- CsBiO2 [C2/c]: PET-OMAD-S (machine-learned potential) minimum optical phonon frequency ω$_{min}$ at the Γ point (imaginary modes negative) 45.99 cm^-1
- sudburyite (PdSb) [P63/mmc]: MACE-MPA-0 (machine-learned potential) minimum optical phonon frequency ω$_{min}$ at the Γ point (imaginary modes negative) 72.09 cm^-1
- In3PAs2 [Cmc21]: PET-MAD-S 1.6 (machine-learned potential) minimum optical phonon frequency ω$_{min}$ at the Γ point (imaginary modes negative) 49.83 cm^-1
- α-Sc: r2SCAN minimum optical phonon frequency ω$_{min}$ at the Γ point (imaginary modes negative) 128.6 cm^-1
- Cr2 Sc1 [P6$_{3}$/mmc, #194]: PBEsol minimum optical phonon frequency ω$_{min}$ at the Γ point (imaginary modes negative) 109.8 cm^-1
- Cs2Pb2Cl3I3 [P-4m2]: PBE+D3(BJ) minimum optical phonon frequency ω$_{min}$ at the Γ point (imaginary modes negative) -63.80 cm^-1
- Sb1 Te1 Th1 [P4/nmm, #129]: PET-OMat-S (machine-learned potential) minimum optical phonon frequency ω$_{min}$ at the Γ point (imaginary modes negative) 53.88 cm^-1
- ordered Si$_{0.75}$Sn$_{0.25}$ [P$\bar{4}$m2, #115], ε$_{biax}$ = +1.6% in the (001) plane: LDA minimum optical phonon frequency ω$_{min}$ at the Γ point (imaginary modes negative) 93.29 cm^-1
- Li2 N1 P1 Pb1 [P4/mmm, #123]: RPBE minimum optical phonon frequency ω$_{min}$ at the Γ point (imaginary modes negative) -63.70 cm^-1
- Ga2AlSbAs2 [Pm]: PBE minimum optical phonon frequency ω$_{min}$ at the Γ point (imaginary modes negative) 44.96 cm^-1
- Ge2 Ta1 Ti1 [Pmm2, #25]: PBEsol minimum optical phonon frequency ω$_{min}$ at the Γ point (imaginary modes negative) 87.59 cm^-1
- S3 Sb1 Tl3 [R3m, #160]: r2SCAN minimum optical phonon frequency ω$_{min}$ at the Γ point (imaginary modes negative) 30.44 cm^-1, average electronic part of the relative permittivity 8.322, direction-averaged n(0) 2.885
- Cu1 Si2 Zr1 [P4/nmm, #129], ε$_{biax}$ = -2% in the (001) plane: PET-MAD-S 1.6 (machine-learned potential) minimum optical phonon frequency ω$_{min}$ at the Γ point (imaginary modes negative) 146.6 cm^-1
- O3 Si1 Zn1 [R32, #155]: LDA minimum optical phonon frequency ω$_{min}$ at the Γ point (imaginary modes negative) 94.50 cm^-1
- KLiTe [P4/nmm], +2% biaxial strain in the (001) plane: SevenNet-l3i5 (machine-learned potential) minimum optical phonon frequency ω$_{min}$ at the Γ point (imaginary modes negative) 60.56 cm^-1
- Co2 Pd1 Si2 V1 [P2$_{1}$/m, #11]: SevenNet-l3i5 (machine-learned potential) minimum optical phonon frequency ω$_{min}$ at the Γ point (imaginary modes negative) 102.2 cm^-1